Computed values

With r2SCAN+U, we obtain for Cs3Ca2PuCl9 [No. 164] a mean Bader charge on cesium atoms of 0.89 e, a mean Bader charge on calcium atoms of 1.59 e, a mean Bader charge on plutonium atoms of 1.58 e and a mean Bader charge on chlorine atoms of -0.83 e.
With r2SCAN+rVV10, we obtain for RhBr3 [No. 12] a C46 of -0.6 GPa.
Calculations on Sr2CrNpS6 [No. 14] with r²SCAN yield a depth of the opposite-spin VBM below the overall VBM of 0.53 eV and an opposite-spin conduction band edge above the CBM of 1.03 eV.
Calculations on Ba2AgGeSi2 [No. 69] with r²SCAN yield a mean Bader charge on barium atoms of 1.25 e, a mean Bader charge on silver atoms of -0.50 e, a mean Bader charge on germanium atoms of -0.86 e and a mean Bader charge on silicon atoms of -0.57 e.